First-principles data

* tetragonal MgZnO2 (P4/mmm, no. 123), -2.4% uniaxial strain parallel to [110]: vdW-DF-cx E_strained − E_unstrained 4.032 meV per atom, uniaxial normal stress (compression negative) -5.767 GPa
* Ba3HfTi2O9 (Pmm2), -0.8% uniaxial strain along [010]: r²SCAN E_strained − E_unstrained 0.786 meV per atom, uniaxial normal stress (compression negative) -2.139 GPa
* zinc-blende CdTe (F-43m), on the lattice of HgTe: GGA-PBE calculated E_gap 0.52 eV [expt.: unstrained CdTe (F-43m): band gap = 1.45 eV (bulk)]
* trigonal LaYSc2O6 (P-3m1, no. 164): MACE-MPA-0 (machine-learned potential) volume per atom 14.5 A^3/atom
* hexagonal AuCuGa2O4 (P-6m2, no. 187), P = 9 GPa: GGA-PBEsol volume per atom 10.9 A^3/atom
* orthorhombic Hf3MoN2 (Imm2, no. 44): LDA enthalpy of formation -1.31 eV/atom
* monoclinic Ta2Ti2CN3 (Cm, no. 8): GGA-PBEsol D(E) averaged from about 0.2 eV below to about 0.2 eV above EF 0.488 states/eV per atom
* trigonal In3Ga2AlN6 (P3m1, no. 156): GGA-PBEsol (remark: doubtful: the gap is so narrow that the bands may be inverted) electron effective mass m* 0.06 m0